Calculated properties

crystal; space group; system; functional; remark; result
zinc blende ZnTe; -; Cl replacing Te (Cl_{Te}), in its lowest form at each charge; HSE06; not checked against measurements; "charge-state +1 relaxation volume, Fermi level pinned to the valence band edge 3.5 Å³; relaxation volume in charge state +1 with the Fermi level at the conduction band minimum 21.0 Å³; linear strain dependence of the formation energy under in-plane biaxial tension on (001), defect charge +1, Fermi level pinned at the valence band edge -10 meV/%; strain derivative of the defect formation energy for uniaxial stress along [110] (tensile strain positive), charge state +1, E_F at the VBM, minimum over defect orientations -15 meV/%; strain coefficient of the formation energy (tension positive) for uniaxial loading along [110] with free lateral relaxation, most positive over orientations, charge +1, Fermi level at E_V 6 meV/%"
a-Si4O5N2; -; reaction Si-N + HBr → Si-Br + H-N of one molecule with one Si-N bond, at one 1.73 Å bond picked as typical, with the attacked Si bonded to 2 O and 2 N, and the leaving N to 3 Si at angles of 107° and 129° to the bond; transition-state theory on r2SCAN+rVV10; "not checked against measurements; a learned potential made the glass; may be several orders of magnitude too high; the highest of 2 saddles; the attacked bond doesn't fully break; no tunnelling or back reaction"; "lg k at 25 °C (rate constant k in s⁻¹, reactant molecule already beside the bond) -21.5; reaction rate per bond at 25 °C in equilibrium with a gas reservoir at 1 bar (log10 of the value in s⁻¹) -22.2"
m-ZrO2; -; Mg–Mg defect pair (Mg_{Zr}–Mg_{Zr}), charge -2, atom: Mg with 7 O at 2.03 to 2.34 Å, part of the defect; HSE06 ΔSCF on r2SCAN geometries; "such values missed their lab check, which had only other elements; the frozen core may make Mg's shifts 10 to 20% too large"; Mg 2p core-level shift with respect to Mg_Zr in the -2 charge state 0.22 eV
In-Ga-Zn oxide (amorphous, 1:3:6 metal atomic ratio); -; "O atom (bonded to 1 Ga and 3 Zn; 3.20 Å from the defect) at an O vacancy (charge +2; the missing O was bonded to 1 Ga and 3 Zn; nearest metals Zn at 2.3 Å, Zn at 2.5 Å, Zn at 2.6 Å, Ga at 2.8 Å and Zn at 3.2 Å)"; r2SCAN; "not checked against measurements; a learned potential made the glass; includes a lasting rearrangement of the glass; without the cell's charged background, about 0.2 eV higher per unit of positive charge; with the core hole its sign may differ"; "O 1s BE shift (initial state only) vs. mean O BE of the defect-free film 0.12 eV; O 1s binding energy shift without final-state effects, relative to the same atom in the absence of the defect 0.14 eV"
1,3-cyclohexadiene on Mo(110) at a precoverage of 1.7×10¹⁴ C6H6 cm⁻²; -; 1.75 nm² cell, chd: 1,3-cyclohexadiene; rev-vdW-DF2; this method missed its lab check on clean surfaces; surface binding energy of the adsorbate, E_b (negative if bound) -2.49 eV
TaN/o-Hf0.5Zr0.5O2/TaN stack in short circuit ((001)-oriented Pca2_1 film, Ta-terminated (111) electrodes); -; 8 cation planes thick, ordered alloy, rock-salt TaN strained to fit the film, abrupt single-domain model, polarization counted from cubic fluorite, with 1/2 O removed and 1/2 F added for each outermost cation at its top interface; spin-polarized r2SCAN+rVV10 on geometries relaxed without spin; "not checked against measurements; an electrode reconstructed"; areal energy difference ΔE/A (polarised up minus polarised down) -0.40 J/m^2
the gas-phase ion-pair formation e⁻ + BMe2(CH2SiMe3) → BMe(CH2SiMe3)⁺ + CH3⁻ + e⁻; -; -; PBE0-D3(BJ)//ωB97X-D3(BJ); not checked against measurements; thermochemical reaction threshold ΔE(0 K) 9.82 eV
α-quartz SiO2; P3221; Hf on Si's site next to interstitial F, net spin 1 μB at charge 0 and 0 μB at charge -1, in a metastable form at charge 0; r2SCAN; such barriers missed their lab check, and real ones can be far lower; classical barrier to electron trapping by the defect in charge state 0, from configuration-coordinate curves 1.18 eV
In-Ga-Zn oxide (amorphous, 2:1:1 metal atomic ratio); -; "O atom (of a hydroxyl; neighbours Ga at 1.88 Å (which has 4 O), Ga at 1.92 Å (5 O); H at 0.981 Å; 0.98 Å from the defect) at interstitial H (charge +1; as a hydroxyl; nearest metals Ga at 2.4 Å, Ga at 2.6 Å, Ga at 2.8 Å, In at 3.1 Å and Zn at 3.1 Å), 1 eV broadening, energy scale calibrated to ZnO's measured peak"; r2SCAN with a full core hole; "not checked against measurements; a learned potential made the glass"; "σ_peak (O K-edge absorption, 1st of 3 peaks) 1.58 Mb; O K-edge absorption cross section at the 2nd of 3 peaks 1.44 Mb; photoabsorption cross-section σ at the 3rd of 3 O K-edge peaks 0.70 Mb"
N2H4 adsorbed on Si(110), with one H on each top Si atom; -; coverage 0.80 per nm², intact; HSE06-D3//r2SCAN+rVV10; not checked against measurements; adsorption energy, negative when adsorption is favourable -0.25 eV
amorphous In-Zn oxide (In:Zn = 1:2); -; "Zn atom (neighbours O at 1.93, 1.99, 2.15 and 2.38 Å; H at 1.68 Å; nearest metal Zn at 2.62 Å; 1.68 Å from the defect) at an O vacancy holding two H (charge 0; as two H on metals; the missing O was bonded to 2 In and 2 Zn; nearest metals In at 2.1 Å, Zn at 2.2 Å, Zn at 2.4 Å, In at 2.8 Å and Zn at 3.0 Å)"; r2SCAN ΔSCF; "not checked against measurements; a learned potential made the glass; includes a lasting rearrangement of the glass"; zinc 2p core-level binding energy minus its mean value in the film without defects 0.23 eV
polar o-HfO2 with 12.5% of the cations replaced by Ti; -; (111) film at +2% biaxial strain, one quasi-random Hf28Ti4O64 cell, lowest unconstrained path found for polarization reversal in 32 formula units; HSE06 on r2SCAN+rVV10 geometries; the saddle is unconfirmed; calculated bandgap energy (at the transition state) 5.07 eV
H-terminated Si0.5Ge0.5(100)-(2×1) with one H per dimer atom; -; reaction Si-H* + SiCl4 → Si-SiCl3* + HCl (ligand exchange on a hydrogen-ended surface), 1.22 nm² cell; RPBE//r2SCAN+rVV10; "not checked against measurements; one random arrangement of the alloy"; "ΔE‡ (from the adsorbed state) 2.42 eV; transition-state energy relative to the separated reactants 2.68 eV; reverse activation barrier measured from the adsorbed final state 1.83 eV; overall kinetic barrier for reaction and desorption (largest cumulative climb between any state and a later one) 2.68 eV"
Ti(0001) (clean surface); -; ordered monolayer of the amine C4H11N (R-NH2 → RNH2*, R = butyl), 4.49 molecules per nm², 1 per cell; BEEF-vdW on rev-vdW-DF2 geometries; "not checked against measurements; r2SCAN+rVV10's magnetism here may be an artefact; without spin, though the layer may be magnetic"; ΔE_rxn per molecule (vs uncoated surface + gas, negative if favourable) -1.14 eV
the reaction C6H6* → cyclo[CCHCHCHCHCH]* + H* on Si/Ti-terminated Ti5Si3(0001); -; -; harmonic transition-state theory on RPBE//rev-vdW-DF2; the program warned about an electronic state; "log₁₀ of the forward rate constant k_f (s⁻¹) at 200 °C 2.6; log₁₀ of the forward rate constant k_f (s⁻¹) at 300 °C 4.4; log₁₀ of the forward rate constant k_f (s⁻¹) at 400 °C 5.7; log10 of the backward rate constant in site⁻¹ s⁻¹ at 300 °C and unit coverages -1.5; log₁₀ of the surface reaction probability per collision from the gas phase at 300 °C -9.1"
clean MgO(100); -; "surface Mg atom (bonded to 5 O, and to N of the adsorbate; 0.1 Å above the adsorbate-free surface's top heavy atom; one of 2 alike) beside intact adsorbed SiH2(NEt2)2, coverage 0.57 per nm²"; HSE06 ΔSCF on r2SCAN+rVV10 geometries; its lab check passed, but had no case like this; Mg 2p3/2 chemical shift referenced to the substrate's own Mg 2p3/2 line 0.62 eV